DFT results

With r²SCAN, we obtain for interstitial C paired with Ti substituting for Rh in elemental rhodium (Rh) (No. 225) (108-site supercell, 2.19 Å apart, sharing 4 host neighbours, C beside 5 Rh) a V<sub>rel</sub>(pair) − ΣV_rel(isolated defects) of -0.3 Å3, a maximum host-atom displacement of 0.15 angstrom, a net Bader charge of titanium of 1.54 e, a nearest Ti–Rh separation of 2.59 angstrom, an off-center displacement of Ti of 0.16 angstrom and a net Bader charge of carbon of -0.69 e.

Calculations on interstitial O paired with Al substituting for Ru in elemental ruthenium (Ru) (No. 194) (96-site supercell, 3.15 Å apart, sharing 2 host neighbours, O beside 4 Ru) with r²SCAN yield a V<sub>rel</sub>(pair) − ΣV_rel(isolated defects) of 0.0 Å3, a maximum host-atom displacement of 0.37 angstrom, a net Bader charge of aluminum of 1.96 e, a nearest Al–Ru separation of 2.64 angstrom, an off-center displacement of Al of 0.04 angstrom and a net Bader charge of oxygen of -0.96 e.